Cs2NiAlO4 in I-4 by r2SCAN+U -> theoretical Eg 1.95 eV
orthorhombic lead titanium molybdenum oxide Pb₂TiMoO₇ in Ima2, No. 46 by r2SCAN meta-GGA -> theoretical Eg 1.11 eV
Li2SiO3 in Cmc21 by PBE0 -> theoretical Eg 7.92 eV
KRuO4F in R3 by r2SCAN+rVV10 -> theoretical Eg 1.89 eV